First-principles data

At the rev-vdW-DF2 level, InBiSb₆Te₁₂ (space group #6) shows a ΔE_mix vs. R3m BiSb₃Te₆ and R3m InSb₃Te₆ of 1.681 meV per atom.